1. PbGeAs<sub>2</sub> (No. 115): PET-OMat-S (machine-learned potential) volume 30 Å³ per atom
2. CoIr<sub>4</sub>Mo<sub>3</sub> (No. 35): DFT-PBEsol bulk modulus 322 GPa